Simulation summary

Compound	System	Functional	Result
Mg_3 on clean Si(100)-p(2×2) with buckled dimers	energetically best arrangement flat on the substrate	r2SCAN+rVV10	minimum Mg-Mg interatomic distance in the cluster 3.06 Å; d_min to surface Si 2.59 Å; Hirshfeld net spin population N↑ − N↓ of the cluster 0.3 Bohr magnetons; E_adh (vs. isolated cluster at its as-adsorbed geometry, positive if bound) 5.88 eV
Mg_3 on clean Ta-terminated θ-TaN(0001)	energetically best arrangement flat on the substrate	PBEsol	minimum Mg-Mg interatomic distance in the cluster 3.16 Å; d_min to surface Ta 2.90 Å; Q_Bader of the cluster 2.50 e; Hirshfeld net spin population N↑ − N↓ of the cluster 0.0 Bohr magnetons; E_adh (vs. isolated cluster at its as-adsorbed geometry, positive if bound) 6.31 eV